compound, case, method, remark, retarding force on the leaving fragment at 113.46 fs [eV/Å], retarding force on the leaving fragment at 140.83 fs [eV/Å], retarding force on the leaving fragment at 188.01 fs [eV/Å], retarding force on the leaving fragment at 240.77 fs [eV/Å]
"monoclinic HfO2(001), bare and reconstructed", "recoil ejection of Hf from the surface, kick 50° from the outward normal at a random open azimuth to the Hf atom, which has 5 Hf-O bonds to the surface and lies 0.92 Å below the highest atom, 1.06 nm² cell at 0 K, one trajectory after a recoil of 41.04 eV, the departing fragment being the kicked atoms with any ligands that hung on them, less any that have broken away", r²SCAN molecular dynamics, "may be off, as the trajectory didn't conserve energy well", 2.55, 2.86, -3.59, 4.36